Calculated properties

At the r2SCAN meta-GGA level, NaTiON [Pmmn] shows a ΔH<sub>f</sub> of -2.1 eV per atom. According to r²SCAN+rVV10, for one domain at 0 K, Ba<sub>2</sub>CaBr<sub>6</sub> (barium calcium bromide) [P-62m] has a magnitude of the longitudinal piezoelectric coefficient d<sub>33</sub> along c of 0.0 pC/N.